Simulation summary

Calculations on substitutional hafnium on the calcium site (HfCa) in tetragonal CaScSn₆ in P4/mmm (1 in 4) with PBEsol yield a N(E) within ~0.4 eV of EF of 0.514 states/eV per atom.